According to PBEsol ΔSCF on r2SCAN+rVV10 geometries, a C atom (in C4H11O2Si; bonded to 2 H, O and C; one of 2 alike) of the adsorbed product of the step O-Si(OEt)3* → O-SiH(OEt)2* + MeCH=O (earlier: Si(OEt)4 binds at O-H and loses OEt as EtOH) on α-cristobalite SiO$_2$(101) surface with 4.9 single silanol groups per nm² (θ = 0.61 nm⁻²) (remark: not checked against measurements; the product may have lower forms) has a ΔBE C 1s vs. C bonded to 2 H, O and C in Si(OEt)4(g) of 0.32 eV.